First-principles data

Compound & System & Method & Electron affinity (EA) [eV] \\
\hline
InSe & 2D form, both in-plane lattice constants changed by +2% & PBE & 4.78 \\
Cl$_{6}$FeSc & 2D form & HSE06 & 5.61 \\
BiSbTe3 & sheet, +1.5% uniaxial strain in its plane, at right angles to a shortest lattice vector & PBE+D4 & 4.35 \\
Cd$_{2}$IP & 2D form & rSCAN & 3.61 \\